Calculated properties

According to DFT-PBEsol, ZrO2 (polar orthorhombic Pca2₁) doped with Sr on 3.12% of the cation sublattice and charge-balanced by vacancies on 1.56% of O sites ((111) film at -1% biaxial strain, one quasi-random Zr31SrO63 cell, single domain, axis 1 the long one and 3 along the polarization as counted from fluorite) (remark: not checked against measurements) has a piezoelectric stress constant e33 of -1.75 C/m2, a piezoelectric stress constant e31 of -1.22 C/m2, a piezoelectric stress constant e32 of -1.94 C/m2, a piezoelectric stress constant e15 of -0.20 C/m2 and a piezoelectric stress constant e24 of 0.70 C/m2.
According to r2SCAN+rVV10, La-substituted wurtzite GaN (4.17% cation-site substitution) (stress-free, one quasi-random Ga46La2N48 cell, single domain) (remark: not checked against measurements) has a piezoelectric stress constant e33 of 0.85 C/m2, a piezoelectric stress constant e31 of -0.46 C/m2, a piezoelectric stress constant e15 of -0.37 C/m2 and an e31,f of -0.69 C/m2.